Calculated properties

* Pt2Si (space group Fm-3m, no. 225): optB86b-vdW theoretical E_gap 0.00 eV
* Ru2TiNiAl4 (space group P4mm, no. 99): HSE mean atomic volume 13.6 Å³/atom
* AuSnSb (space group F-43m, no. 216): RPA@r2SCAN formation enthalpy 0.05 eV per atom
* H4SnNI3 (space group R3, no. 146): GGA-PBEsol formation enthalpy -0.60 eV per atom
* HfZrZn2Ga4 (space group I4/mmm): r²SCAN mean density of states in a window of roughly ±0.2 eV centred on E_F 0.240 states/eV per atom
* U3O8 (space group P-62m, no. 189), started as Amm2: OFR2 largest atomic spin magnetic moment 0.717 Bohr magnetons
* Fe3Ir2Pt4Ni3 (space group P2/m, no. 10): GGA-PBEsol mean atomic volume 13.0 Å³/atom
* La2Cu2AlGa5 (space group Amm2, no. 38), -2.4% uniaxial strain along [001]: HISS+SOC theoretical E_gap 0.00 eV